{"formula": "NiAl", "sg": "Pm-3m", "case": "step along [1-10] on the (110) surface, unreconstructed, one layer high, from the vicinal (4 4 -1) surface with terraces 11.4 Å wide, lowest-energy edge termination in PBEsol at midway chemical potentials, whose least coordinated atom is Al with 7 neighbours, with 0.5 more Al atoms per period than the crystal and its terraces would have", "xc": "GGA-PBEsol", "remark": "such dipoles came out smaller than the few measured ones", "dipole moment per step-edge period μ_step (positive for a work function decrease) [D]": 0.223}